First-principles data

Compound	Symmetry	Case	Theory	Remark	Result
amorphous HfO2 with one added In atom	-	E_F halfway between the valence and conduction band edges	r²SCAN	not checked against measurements; a learned potential made the glass	most stable charge state 3 e
InP	F-43m	Bi on P's site at the P core of the 90° Shockley partial, Burgers vector 1/6⟨112⟩, line along ⟨110⟩, glide plane (111), core structure: glide set, with the double-period reconstruction, one defect per 16.7 Å of line	HSE06 on r²SCAN geometries	not checked against measurements	most stable charge state (at the core, Fermi level at mid-gap) 0.00 e; most stable charge state (in the bulk, Fermi level at mid-gap) 0.00 e
AlAs	F-43m	B on Al's site at the As core of the 90° Shockley partial, Burgers vector 1/6⟨112⟩, line along ⟨110⟩, glide plane (111), core structure: glide set, with the double-period reconstruction, one defect per 16.1 Å of line	HSE06 on r²SCAN geometries	not checked against measurements	most stable charge state (at the core, Fermi level at mid-gap) 0.00 e; most stable charge state (in the bulk, Fermi level at mid-gap) 0.00 e; transition level above the bulk valence band (0/-3, at the core) 1.30 eV
amorphous As2Se3 with one added Al atom	-	E_F halfway between the valence and conduction band edges	r²SCAN	this method missed its lab check; a learned potential made the glass; the guest binds to a flaw of the glass in some cells	most stable charge state 1 e
Si	Fd-3m	substitutional Zn on the Si site at the interstitial-type Frank partial dislocation, Burgers vector 1/3⟨111⟩, line along ⟨110⟩, fault plane (111), core structure: 5/7 ring, with every atom fourfold, one defect per 15.4 Å of line	HSE06 on r²SCAN geometries	not checked against measurements	most stable charge state (at the core, Fermi level at mid-gap) 0.00 e; most stable charge state (in the bulk, Fermi level at mid-gap) -1 e; transition level above the bulk valence band (+1/0, in the bulk) 0.04 eV; transition level above the bulk valence band (0/-1, in the bulk) 0.23 eV; transition level above the bulk valence band (-1/-2, in the bulk) 0.65 eV
interstitial Ni in organosilicate glass (SiCOH) with CH2 making up a quarter of the inter-silicon bridges	-	E_F halfway between the valence and conduction band edges	r²SCAN	not checked against measurements; the glass is a bond-switching model	most stable charge state 0.00 e
an extra Ir atom in amorphous ZnSnO3	-	Fermi level at mid-gap	PBEsol on r²SCAN geometries	not checked against measurements; a learned potential made the glass; an electronic state is unsure	most stable charge state 3 e
amorphous Ge2As3Se5 with one added Co atom	-	E_F halfway between the valence and conduction band edges	r²SCAN	not checked against measurements; a learned potential made the glass; the guest binds to a flaw of the glass in some cells	most stable charge state 1 e